First-principles data

compound	space group	system	functional	remark	result
BeGeN2	Pna21	(100) surface, 5.1 Å film	HSE06	-	CBM depth below vacuum 2.94 eV
Cr3Mo4	I4/mmm, No. 139	-	PET-OMat-S (machine-learned potential)	-	volume 14.1 A^3/atom
Ni4Hf3Si4	Immm, No. 71	-	r²SCAN+rVV10	-	DOS within ~0.4 eV of EF 0.342 states/eV per atom
Mg2Ir3Zn3	Amm2	(010) surface, 5.9 Å film	r²SCAN+SOC	-	work function φ 4.73 eV
BaCaZnIn	F-43m	neutral Zn vacancy, 32-atom cell, from the pure elements	PET-OMAD-S (machine-learned potential)	-	ΔEf 0.40 eV
(100)-oriented Ge2Si surface	Cmc21, No. 36	11.8 Å thick hydrogen-passivated film	HSE06	-	film thickness t between the outermost non-hydrogen atom centers 9.842 Å; shortest distance between non-H atoms 2.384 Å
SrPd4Bi2	-	(001) film, about 11 Å thick (on the ordered crystal's own axes)	r²SCAN	-	work function φ 3.87 eV
Hf6Fe5Co	Immm	(001) surface, 13.2 Å film	r²SCAN	-	net spin moment 0.30 Bohr magnetons per atom
Cr5B2P	Fmmm, No. 69	Sb-for-Cr substitution (9-fold site), 1 out of 20	r²SCAN	-	substitution energy 5.02 eV
SnTiS4	P21/c, No. 14	-	LDA	-	formation energy -0.82 eV per atom
TlAgLi2Cl6	R3, No. 146	Ti-for-Tl substitution, 1 out of 4	OFR2	doubtful: it includes the strain energy of another functional's geometry	substitution energy -3.83 eV
NbNi2Al3	P4/mmm	-	PBEsol	-	DOS within ~0.4 eV of EF 0.412 states/eV per atom
SrNiAl2	Cmcm	(001) surface, 10.7 Å film	HISS	-	work function φ 3.80 eV
ordered In0.125Ga0.5Al0.375Se	P3m1, No. 156	-	HSE06+D3	-	a 3.780 Å; c lattice constant 33.28 Å
CoFe5	P4/mmm, No. 123	Cu-for-Co substitution, 1 out of 4	PET-OMat-S (machine-learned potential)	-	substitution energy 0.79 eV
AgPdF4	P21/c, No. 14	-	PBEsol	-	arithmetic mean of the Voigt and Reuss shear moduli 15.54 GPa; VRH-averaged elastic modulus E 43.43 GPa; ν_VRH 0.397; longitudinal sound velocity vl (polycrystalline) 4.034 km/s; isotropic aggregate VS 1.666 km/s; Debye temperature from elastic wave velocities 231.0 K